Simulation summary

| crystal | space group | case | method | remark | result |
|---|---|---|---|---|---|
| gas-phase dissociation IrMeF2 → IrF2 + CH3 | - | - | B2GP-PLYP-D3(BJ)//ωB97X-D3(BJ) | not checked against measurements | ΔE_diss(0 K) 2.53 eV |
| a-Ga₂O₃ | - | O atom (bonded to 3 Ga; 2.64 Å from the defect) at an O vacancy holding one H (charge +1; as H on metal; the missing O was bonded to 3 Ga; nearest metals Ga at 1.8 Å, Ga at 2.0 Å, Ga at 2.9 Å, Ga at 3.0 Å and Ga at 3.4 Å) | r2SCAN | not checked against measurements; a learned potential made the glass; without the cell's charged background, about 0.2 eV higher per unit of positive charge; with the core hole its sign may differ | O 1s BE shift (initial state only) vs. mean O BE of the defect-free film 0.37 eV; ΔEB(O 1s, initial state) with respect to the same site in the defect-free cell 0.04 eV |
| reaction of H₃O⁺(aq) with the SiO₂ model cluster Si(OH)₂F-OSiH₃ that hydrolyzes the Si–O bond | - | no further explicit waters, etchant at 1 mol/L, associative path | LC-ωPBE-D3(BJ)/SMD//B3LYP-D4 | this method missed its lab check; the change with temperature is unreliable; with so few waters the separated reactants lie too high, so the etchant seems too reactive | log10 of the Eyring rate constant per bond (s⁻¹) at 80 °C and 1 M etchant -0.7; log10 of the Eyring rate constant per bond (s⁻¹) at 160 °C and 1 M etchant 0.6 |
| gaseous ZrCl2Br⁻ | - | singlet, anion of: bromodichlorozirconium | ωB97X-D3(BJ) | a ground state's spin is unsure | energy of zero-point vibrations 0.067 eV |
| GaN(10-10), with one OH on each top Ga and one H on each top N | - | etch step *Ga + *OH + HCl(g) + H2O(g) → *Ga-Cl + H2O(g) + H2O(g) (HCl turning OH into H2O, with H2O as the proton's relay), 0.99 nm² cell | r2SCAN+rVV10 | not checked against measurements | activation barrier (from an intermediate) 0.29 eV; transition state energy ETS referenced to the free reactants -1.07 eV; E(TS) − E(adsorbed products) 0.45 eV; maximum energy increase from any state to any later state along the reaction path, counting desorption 0.95 eV |
| GaF₃(011̄2), fivefold site | - | ligand transfer F* + Si(CH3)4 → CH3* + SiF(CH3)3, which hands CH3 to a top Ga atom (originally bonded to 5 F), 2.01 nm² supercell | rev-vdW-DF2//r2SCAN+rVV10 | r2SCAN+rVV10 missed its lab check on barriers | Ea from the adsorbed state 0.67 eV; apparent activation barrier relative to the separated reactants -0.22 eV; reverse reaction barrier with the products still adsorbed 1.21 eV; highest overall barrier between any state and a later state, with the desorption step counted 1.24 eV |
| (101) surface of α-cristobalite SiO₂ with a single-silanol density of 4.9 nm⁻² | - | O atom (in Cl3H2Hf2O3; bonded to H and Hf; accepting an H bond from O) of the adsorbed product of the step Hf-O-H* + HfCl4 → Hf-O-HfCl3* + HCl (earlier: HfCl4 binds at O-H and loses Cl as HCl, then H2O replaces the grafted group's Cl with OH, releasing HCl (three times)), adsorbed at an areal density of 0.61/nm² | PBEsol ΔSCF on r2SCAN+rVV10 geometries | its lab check passed, but had no case like this; the product may have lower forms | O 1s core-level binding energy (CLBE, from the surface's pre-adsorption vacuum level, aligned to one measured peak) 538.17 eV; O 1s CLS relative to the substrate component 0.23 eV |
| Ruddlesden-Popper Ba2HfO4 | - | stress-free, space group I4/mmm, the ideal Ruddlesden-Popper cell's axes a ≤ b | LDA | the same calculation in PBEsol on the r2SCAN+rVV10 structure missed its lab check | electronic dielectric constant along a 4.42; bb component of the electronic dielectric tensor 4.42; clamped-ion dielectric constant in the c direction 4.56 |
| hydroxylated monoclinic HfO₂ (1̄11) facet with 2.3 terminal OH and 2.3 μ-OH groups per nm² | - | surface O atom (bonded to 3 Hf, and to Hf of the adsorbate; 1.1 Å below the adsorbate-free surface's top heavy atom) beside intact adsorbed HfCl4, adsorbed at an areal density of 0.76/nm² | r2SCAN on r2SCAN+rVV10 geometries | partly dissociated, with a bond stretched by over 18%; at best metastable, as a reacted form is lower; a bond of the surface opens | ground-state Bader charge of O -1.37 e; O Bader charge (core-hole state, incl. hole charge) -0.84 e |
| PH₃ on hydroxylated w-ZnO(0001) with 5.6 bridge-bonded OH per nm² | - | adsorbed without dissociation, 0.92/nm² | rev-vdW-DF2//r2SCAN+rVV10 | not checked against measurements; the slab has an unscreened polarization field; a bond of the surface opens | E_ads (negative for stable adsorption) -0.42 eV |
| 3-atom Ta cluster on the bare TiC(100) surface | - | most stable horizontal arrangement | r2SCAN+rVV10 | - | shortest Ta-Ta distance in the cluster 2.64 angstrom; d_min to surface C 2.07 angstrom; net atomic charge summed over the cluster, Bader method 2.23 e; cluster-projected net spin moment, Hirshfeld scheme 0.2 μB; energy to detach the cluster from the support with its shape held frozen (positive if bound) 10.49 eV |
| reaction cyclo[C(CHCH₂)CCCHCH]* → cyclo[C(CHCH)CCCHCH]* + H* on Si-terminated NiSi₂(111) | - | - | rev-vdW-DF2 | - | length of the breaking C-H bond in the transition state 1.64 angstrom; abs(ν_imag) at the TS, rigid slab 841 1/cm; total net Bader charge of the adsorbed species in the TS geometry -2.27 e; ZPE correction to the forward barrier -0.20 eV |
| dissociation of adsorbed AlHCl into adsorbed AlCl and H on Ru(0001) | - | - | RPBE//rev-vdW-DF2 | - | activation energy (Ea) relative to the adsorbed reactant state 0.05 eV |
| dissociation of adsorbed CH₃C(O)₂CHC(CH₃)O into adsorbed CH₃C(O)₂CHC(CH₂)O and H on Rh(211) | - | - | harmonic transition-state theory on rev-vdW-DF2 | this method missed its lab check on barriers | log10(k1/s⁻¹), forward step, T = 200 °C 10.3; log10(k1/s⁻¹), forward step, T = 300 °C 10.7; log10(k1/s⁻¹), forward step, T = 400 °C 11.0; log10 of the reverse rate constant in s⁻¹ at 300 °C, per site at unit coverages 6.2 |
| monoclinic (P21/c) ZrO2 with Y on 12.5% of the cation sites and compensating vacancies on 3.12% of the O sites, with the dopants filling adjacent cation planes in turn, normal to the polar phase's c axis | - | stress-free, Zr28Y4O62 cell | PBEsol | not checked against measurements; the polar phase is strongly distorted | total energy relative to the ferroelectric orthorhombic phase (Pca21) -21.1 meV per formula unit |
| filled skutterudite LaOs4P12 | Im-3 | r2SCAN structure | r2SCAN + Boltzmann transport with a constant mean free path | not checked against measurements | orbital contribution to the transverse MR ratio (3-axis avg., B·λ = 100 T·nm) 0.78 %; orbital contribution to the transverse MR ratio (3-axis avg., B·λ = 1000 T·nm) 31 %; longitudinal orbital MR ratio [ρ(B) − ρ(0)]/ρ(0) at Bℓ = 100 T nm, three-axis mean 0.49 %; longitudinal orbital MR ratio [ρ(B) − ρ(0)]/ρ(0) at Bℓ = 1000 T nm, three-axis mean 22 % |
| adsorbed N(CH₃)₂ on Mo(110) | - | - | rev-vdW-DF2 | - | net QTAIM charge on the adsorbate -0.52 e; work function change upon adsorption at one adsorbate per 1.12 nm² -0.59 eV; maximum harmonic vibrational wavenumber of the adsorbate 2945 1/cm |
| amorphous In-Ga mixed oxide with a molar In-to-Ga ratio of 3:1 | - | metal atom (of those within 4 Å) whose 1s level changes most at interstitial H (charge +1) | HSE06 on r2SCAN geometries | such values missed their lab check; a learned potential made the glass; some sites aren't minima in HSE06; some sites include a lasting rearrangement of the glass | average magnitude of C_Q(⁷¹Ga) over 4 such Ga sites 17.5 MHz; minimum absolute ⁷¹Ga quadrupolar coupling constant C_Q among 4 sites where that atom is Ga 13.2 MHz; ⁷¹Ga QCC magnitude (C_Q), max. of 4 sites where the metal is Ga 21.1 MHz; 1σ spread of the ⁷¹Ga NQCC (C_Q, absolute value) across 4 Ga-occupied sites 4.0 MHz |
| SiO2 on Si0.75Ge0.25(001) strained to Si | - | Si dangling bond (backed by two Si and one Ge, a centre of the Pb family) near the interface, 0.9 Å into the Si0.75Ge0.25 from interface 1, total charge 0, reaction: Si-H + HCl → Si-Cl + H2 | RPBE | one path at one site in one model; not checked against measurements | initial-state energy EIS referenced to the isolated neutral passivated dangling bond and HCl(g) 1.30 eV; saddle-point energy measured from the neutral passivated site and a gas-phase HCl molecule at infinite separation 2.11 eV; final-state energy relative to the isolated neutral passivated site and gas-phase HCl 0.46 eV; energy of the separated products relative to the separated reactants -0.16 eV |
| gaseous YH | - | name: yttrium monohydride | binary-encounter-Bethe (BEB) theory on Hartree-Fock orbitals with an ωB97M-V threshold | not checked against measurements; Hartree-Fock's electronic state may differ from DFT's | total ionization cross section at an incident electron energy of 50 eV 7.34 Å²; total ionization cross section at an incident electron energy of 70 eV 6.83 Å²; total ionization cross section at an incident electron energy of 100 eV 6.05 Å²; total ionization cross section at an incident electron energy of 200 eV 4.28 Å²; total ionization cross section at an incident electron energy of 500 eV 2.33 Å²; total ionization cross section at an incident electron energy of 1000 eV 1.38 Å² |
| phosphosilicate glass (P/Si molar ratio 0.125, simulated as Si₃₂P₄O₇₄) | - | reaction P-O + H2 → P-H + H-O of one molecule with one P-O bond, for one 1.55 Å bond taken as typical, with O (linking 1 P and 1 Si at 145°) displaced from the attacked P (4-fold coordinated by O) | r2SCAN+rVV10 | this method missed its lab check on reaction energies; the glass is a bond-switching model | ΔGr (T = 25 °C, pi = 1 bar for every gas) 0.98 eV; ΔGr (T = 400 °C, pi = 1 bar for every gas) 1.45 eV; ΔGr (T = 900 °C, pi = 1 bar for every gas) 2.07 eV |
| alpha-Al₂O₃ | - | Fe_Al defect, charge -2, spin 3/2, about C3 symmetry, nucleus: Al with 6 O at 1.80 to 2.09 Å, 2.76 Å from the atom with the most spin, mean of 3 alike | r2SCAN on HSE06 geometries | - | ²⁷Al CQ -3.05 MHz; net unpaired spin inside the atomic Voronoi polyhedron 0.000 electrons |
| B2 NiAl | Pm3̄m | Ge_Ni defect | PBEsol | not checked against measurements | diagonal component of the isotropic elastic dipole tensor, P11 = P22 = P33 (positive for lattice expansion) 8.3 eV |
| PtAl₂ | Fm3̄m | Clᵢ diffusion | RPBE + harmonic transition-state theory on rescaled r2SCAN geometries and vibrations | not checked against measurements; a lower, broken-up form of the interstitial isn't counted; an unconverged hop may be higher; the barrier differs much at the rougher settings that chose the path; most of the impurity would be trapped at vacancies, so a measured diffusivity would be lower | log₁₀[D(100 °C)/(m² s⁻¹)] -10.9; log₁₀[D(400 °C)/(m² s⁻¹)] -9.6; log₁₀[D(800 °C)/(m² s⁻¹)] -8.9; apparent activation energy of the diffusion coefficient at 400 °C 0.23 eV; log10 of the diffusion pre-exponential factor D0 (m²/s) at 400 °C -7.9 |
| polar dissociation of an isolated RuCl₂Br molecule to RuClBr⁺ and Cl⁻ by electron impact | - | - | r2SCAN-D4//ωB97X-D3(BJ) | not checked against measurements | thermodynamic threshold energy at 0 K 8.52 eV |
| low-density non-crystalline InGaZnO₄ (mass density 5.53 g/cm³) | - | Ga atom (bonded to 4 O; 3.15 Å from the defect) at an O vacancy holding two H (charge +2; as one H on metal and a hydroxyl; the missing O was bonded to 2 In, 1 Ga and 1 Zn; nearest metals Ga at 1.7 Å, Zn at 2.0 Å, In at 2.6 Å, In at 2.9 Å and Ga at 3.1 Å) | HSE06 on r2SCAN geometries | such values missed their lab check; a learned potential made the glass | C_Q (e²qQ/h) of ⁷¹Ga -26.4 MHz |
| amorphous In-Ga oxide (In:Ga = 1:5) | - | Ga atom (neighbours O at 1.83, 1.84, 1.85 and 1.85 Å; nearest metal Ga at 2.85 Å; 4.64 Å from the defect) at an O vacancy (charge +1; the missing O was bonded to 3 Ga; nearest metals Ga at 1.7 Å, Ga at 1.8 Å, Ga at 2.3 Å, Ga at 2.7 Å and Ga at 3.4 Å) | LAK on r2SCAN geometries | not checked against measurements; a learned potential made the glass; the structure isn't a minimum in HSE06; the isotropic part lacks core polarization; this form is never the stable one in HSE06 | ⁶⁹Ga Fermi-contact hyperfine constant 47.0 MHz; principal value of A(⁶⁹Ga) with the smallest magnitude 44.6 MHz; principal value of A(⁶⁹Ga) with the second-largest magnitude 44.7 MHz; largest-magnitude ⁶⁹Ga A-tensor principal component 51.7 MHz |
| Ge–O bond cleavage in GeCl(OH)₂-OGeH₃ (a cluster model of GeO₂) by F⁻ in aqueous solution | - | 3 extra explicit H2O, [etchant] = 1 M, associative pathway | ωB97M-V/C-PCM//B3LYP-D4 | this method missed its lab check | Gibbs free energy barrier at 25 °C (largest rise from the reactants or any preceding minimum) 57.4 kJ mol⁻¹; log10 of the Eyring rate constant per bond (s⁻¹) at 25 °C and 1 M etchant 2.7 |
| near-interface oxygen vacancy at SiO₂/4H-SiC(112̄0) | - | 0.0 Å into the amorphous SiO2 from interface 1, total charge 0, reaction: Si-Si + H2 → Si-H + H-Si | r2SCAN | one path at one site in one model; may include a change elsewhere in the stack; the reactants have a lower arrangement; not checked against measurements | forward reaction barrier 1.80 eV; reaction energy 0.00 eV |
| the gas-phase dissociative ionization e⁻ + Sn(NH2)4 → Sn(NH2)3 + NH2⁺ + 2 e⁻ | - | - | ωB97M-V//ωB97X-D3(BJ) | not checked against measurements | thermodynamic threshold energy at 0 K 14.25 eV |
| anatase (TiO₂) | - | Ce_Ti defect | r2SCAN | - | nearest-neighbour Ce–O distance, charge state +3 2.05 angstrom; Δr(Ce) from the lattice site, q = +3 0.15 angstrom; nearest-neighbour Ce–O distance, charge state +2 2.08 angstrom; Δr(Ce) from the lattice site, q = +2 0.15 angstrom |
| reaction Al(CH3CH(CH2)CH3)(N(CH3)2)* → Al(N(CH3)2)* + CH3CH(CH2)CH3* on Al-terminated Al3Ta(110) | - | - | harmonic transition-state theory on RPBE//rev-vdW-DF2 | - | log10(k1/s⁻¹), forward step, T = 200 °C -0.1; log10(k1/s⁻¹), forward step, T = 300 °C 2.0; log10(k1/s⁻¹), forward step, T = 400 °C 3.5; log10 of the reverse rate constant in s⁻¹ at 300 °C, per site at unit coverages 8.6 |